Crystal & Space group & Case & Theory & Result & expt. \\
\hline
SrMgPt2Zn & I-4m2 & - & r²SCAN & a-axis lattice constant 4.199 Å; cell length c 11.62 Å; theoretical density 9.203 g cm⁻³; mean NN distance 2.751 Å; shortest interatomic distance d$_{min}$ 2.626 Å & - \\
D019 Ti$_{3}$Sn & P6$_{3}$/mmc & Pb$_{Sn}$ center, 25% Pb substitution & r²SCAN & a-axis lattice constant 5.903 Å; cell length c 4.763 Å; doped-site bond distance d$_{avg}$, averaged over the 12 nearest neighbours 2.959 Å; relative change in mean atomic volume 0.761 % & - \\
Hf$_{10}$In$_{3}$Sb$_{3}$ & P$\bar{6}$2m & Zn$_{In}$ center, on 1 of 6 sublattice sites & r²SCAN & a-axis lattice constant 8.364 Å; cell length c 5.694 Å; doped-site bond distance d$_{avg}$, averaged over the 11 nearest neighbours 2.979 Å; relative change in mean atomic volume -0.949 % & - \\
ScPd$_{2}$Cu & P4/mmm & - & r²SCAN & a-axis lattice constant 4.021 Å; cell length c 3.697 Å & - \\
Ac$_{2}$FeN$_{3}$ & Immm & - & r²SCAN & a-axis lattice constant 3.858 Å; lattice constant b 3.910 Å; cell length c 13.07 Å & - \\
Pt$_{2}$CuAl & P4/mmm & Sn$_{Pt}$ center, on 1 of 16 sublattice sites & r²SCAN & a-axis lattice constant 3.950 Å; cell length c 3.590 Å; doped-site bond distance d$_{avg}$, averaged over the 12 nearest neighbours 2.769 Å; relative change in mean atomic volume 1.855 % & - \\
Ga7P3As4 & Imm2 & Be substituting for Ga (site 4 of 7), 1 in 14 & r²SCAN & a-axis lattice constant 3.919 Å; lattice constant b 3.914 Å; cell length c 38.73 Å; doped-site bond distance d$_{avg}$, averaged over the 4 nearest neighbours 2.245 Å; relative change in mean atomic volume -1.952 % & - \\
Pt4Pd5In4 & P-1 & Pb substituting for In (site 2 of 2), 1 in 8 & r²SCAN & a-axis lattice constant 4.110 Å; lattice constant b 7.554 Å; cell length c 7.518 Å; doped-site bond distance d$_{avg}$, averaged over the 12 nearest neighbours 2.916 Å; relative change in mean atomic volume 1.103 % & - \\
scheelite-type CaMoO$_{4}$ & - & - & r²SCAN & a-axis lattice constant 5.226 Å; cell length c 11.38 Å & a = 5.226, c = 11.43 Å (scheelite, 298 K, X-ray diffraction) \\
ScSe & P$\bar{6}$m2 & S$_{Se}$ center, on 1 of 18 sublattice sites & r²SCAN & a-axis lattice constant 3.659 Å; cell length c 3.537 Å; doped-site bond distance d$_{avg}$, averaged over the 6 nearest neighbours 2.689 Å; relative change in mean atomic volume -0.646 % & - \\
stannite Cu$_{2}$CdSnSe$_{4}$ & - & Mn$_{Cu}$ center, 6.25% Mn substitution & r²SCAN & a-axis lattice constant 5.869 Å; cell length c 11.52 Å; doped-site bond distance d$_{avg}$, averaged over the 4 nearest neighbours 2.535 Å; relative change in mean atomic volume 0.997 % & - \\
AgInTe$_{2}$ & P$\bar{4}$m2 & - & r²SCAN & a-axis lattice constant 4.549 Å; cell length c 6.583 Å & - \\